Computed values

## substrate-free Hf₀.₅Zr₀.₅O₂ film 5 cation layers thick, cut parallel to the (1̄11) plane of the monoclinic P21/c crystal, Hf and Zr in alternate planes, at +3% biaxial strain, bare
PBEsol on r2SCAN+rVV10 geometries results
remark: not checked against measurements
surface energy σ (mean of both faces, relative to the equally strained crystal): 1.24 J/m²
E_rel (ref. bulk m-phase, P21/c, at zero strain): 438.0 meV per cation
ΔE_bulk of the parent crystal at the same strain vs. the strain-free m-phase (P21/c): 76.5 meV per cation
absolute vacuum-level difference between the two surfaces: 0.01 eV

## a free-standing (101) film of 5 cation layers cut from tetragonal (P42/nmc) ZrO2, indexed on a 3.6 × 3.6 × 5.2 Å cell, with 2 H2O taken up on each face per 45 Å² cell
r2SCAN on r2SCAN+rVV10 geometries results
remark: the same calculation in r2SCAN+rVV10 missed its lab check
surface energy σ (mean of both faces, relative to the crystal and free H2O at 0 K): 0.28 J/m²
energy of adsorption on the initially bare film, per H₂O (negative when energetically favoured): -1.366 eV